mBJ run on BiK₃Te₄ [I-43m] (remark: doubtful: the gap is so narrow that the bands may be crossed or inverted) finished: theoretical minimum direct band gap = 0.127 eV
HSE06 run on GeSi7 [Pmm2], +2% uniaxial strain along [001] finished: theoretical minimum direct band gap = 1.374 eV
PBEsol run on sinoite (disilicon dinitride oxide), ε_biax = -1.6% in the (100) plane finished: theoretical band gap Eg = 5.07 eV
PBEsol+D3(BJ) run on Rb2PdH6 [Fm-3m], at 3 GPa (remark: without LO-TO splitting) finished: ω_max(Γ) = 1984 1/cm
LDA run on Sc3Zn2Ga [P-3m1] (remark: doubtful: it includes the strain energy of another functional's geometry) finished: formation enthalpy = -0.49 eV/atom
HSE06+D3(BJ) run on La₄SeS₃At₄ [Cm] finished: formation enthalpy = -2.22 eV/atom
MEAM (force field) run on bcc vanadium, initially R-3m finished: energy relative to the body-centred cubic (bcc) structure = 0.00 meV per atom
PET-MAD-S 1.6 (machine-learned potential) run on In₅N₃P₂ [R3m] finished: lowest q = 0 optical phonon frequency ν_opt (minus sign if imaginary) = 38.32 1/cm